Computed values

DFT-LDA predicts that NbTaSi2 in P4/mmm has a formation energy of -0.2 eV/atom.

DFT (PBE) predicts that Ni3Pt3ZrHf in P63/mmc, No. 194 has a formation energy of -0.8 eV/atom.

optB86b-vdW gives Pb2NbSnO6 in P4/mmm (remark: doubtful: it includes the strain energy of another functional's geometry) a formation energy of -1.9 eV/atom.

DFT (PBEsol) predicts that WZrC2 in P-6m2, No. 187 has a formation energy of -0.2 eV/atom.

r2SCAN+rVV10 gives FeB4 (iron tetraboride) in Pnnm, No. 58 (remark: doubtful: it includes the strain energy of another functional's geometry) a formation energy of -0.1 eV/atom.

PBE+U predicts that CsNa7Mn2O6 in C2/m has a formation energy of -1.6 eV/atom.

PBEsol+D4 predicts that Zn3In2Te6 in P3m1 has a formation energy of -0.3 eV/atom.

SevenNet-l3i5 (machine-learned potential) predicts that Sn2NTe in Pmm2, No. 25 has a formation energy of 0.3 eV/atom.

DFT-LDA gives Cu3PS4 (copper thiophosphate) in Pm, No. 6 a formation energy of -0.3 eV/atom.

PET-OMat-S (machine-learned potential) gives Sn2Cu2AuNi3 in Pm, No. 6 a formation energy of -0.1 eV/atom.

MACE-MPA-0 (machine-learned potential) gives Ti3ZrSi4 in Pmm2, No. 25 a formation energy of -0.5 eV/atom.

DFT (PBEsol) predicts that MgZnGeSb2 in P-6m2 has a formation energy of 0.0 eV/atom.

DFT (PBEsol) predicts that Hf2CaBaO6 in Pm, No. 6 has a formation energy of -3.4 eV/atom.

DFT-LDA gives PtZrS4 in P2/m, No. 10 (remark: doubtful: it includes the strain energy of another functional's geometry) a formation energy of -1.0 eV/atom.

DFT (PBE) gives Ni5Co6Fe in P3m1, No. 156 a formation energy of 0.0 eV/atom.

r2SCAN meta-GGA gives Zr3Na2Cl8 in R3m, No. 160 a formation energy of -1.9 eV/atom.